- Be2Cd2S3Te [R3m, rhombohedral]: HISS CBM effective mass 0.26 mₑ
- ZrSSe [P21/m], -1.5% biaxial strain in the (100) plane: optPBE-vdW cell volume per atom 25 A^3/atom
- In3AlN3As [Pm, monoclinic]: PBEsol (remark: without LO-TO splitting) highest-frequency Γ mode without LO–TO splitting 635 cm-1
- MgZn3Te4 [P3m1]: BLYP (remark: without LO-TO splitting) highest-frequency Γ mode without LO–TO splitting 266 cm-1
- Zr2Nb2CN [P3m1, trigonal]: PBEsol+DMFT largest persistent d-electron local moment in the paramagnet 0.088 μB, largest instantaneous d-shell magnetic moment 1.685 μB, ratio of the quasiparticle effective mass to the band mass 1.035
- Ti2TaAlC2 [P3m1]: HSE03 calculated energy gap 0.0 eV
- SrHOBr [P63mc, hexagonal], keeping the SrHOCl lattice: PBEsol lowest Γ-point phonon frequency excluding acoustic modes (imaginary reported as negative) 40.77 cm-1, mean electronic dielectric constant ε∞ 3.249, n_avg (long-wavelength limit, mean over directions) 1.803, Δn (ne − no) -0.013
- ScY2AlO6 [C2/m]: HSE06 CBM effective mass 0.86 mₑ